Computed values

## unsupported 6-cation-layer ZrO2 (001) slab cleaved from the monoclinic P21/c phase, ε_xx = ε_yy = +3%, clean slab
HSE06 on r2SCAN+rVV10 geometries results
remark: not checked against measurements
surface energy (mean of both faces, relative to the equally strained crystal): 1.43 J/m²
energy relative to the bulk monoclinic (P21/c) phase without strain: 511.2 meV per cation
energy of the equally strained crystal that it was cut from relative to the bulk monoclinic (P21/c) phase without strain: 87.0 meV per cation
magnitude of the difference between its faces' vacuum levels: 0.00 eV

## unsupported (110) thin film of polar orthorhombic HfO2 (space group Pmn21) with a thickness of 3 metal-atom layers, Miller indices referred to a 3.4 × 5.1 × 3.8 Å cell, clean surface
LDA on r2SCAN+rVV10 geometries results
remark: not checked against measurements
surface energy (mean of both faces): 1.58 J/m²
energy relative to the bulk monoclinic (P21/c) phase: 866.5 meV per cation
energy of the crystal that it was cut from relative to the bulk monoclinic (P21/c) phase: 101.0 meV per cation
magnitude of the difference between its faces' vacuum levels: 0.00 eV

## unsupported 6-cation-layer Hf0.5Zr0.5O2 (010) slab cleaved from the monoclinic P21/c phase, clean (1×2) slab, Hf planes alternating with Zr planes
PBEsol on r2SCAN+rVV10 geometries results
remark: not checked against measurements
surface energy (mean of both faces): 1.40 J/m²
energy relative to the bulk monoclinic (P21/c) phase: 385.7 meV per cation
magnitude of the difference between its faces' vacuum levels: 0.02 eV

## isolated ZnO(0001) slab of 2 cation planes built from the P6_3mc wurtzite phase, 2×2 slab, positive and negative faces covered with OH⁻ and H⁺, respectively, at 2 per 36 Å² each
HSE06 on r2SCAN+rVV10 geometries results
remark: not checked against measurements
surface energy (mean of both faces, relative to the crystal and free H2O at 0 K): 0.42 J/m²
energy relative to the bulk wurtzite (P63mc) phase and free H2O at 0 K: 236.2 meV per cation

## a free-standing (101) film of 5 cation layers cut from rutile (P42/mnm) SnO2, bare
r2SCAN+rVV10 results
remark: not checked against measurements
surface energy (mean of both faces): 1.93 J/m²
energy relative to the bulk rutile (P42/mnm) phase: 655.9 meV per cation
magnitude of the difference between its faces' vacuum levels: 0.00 eV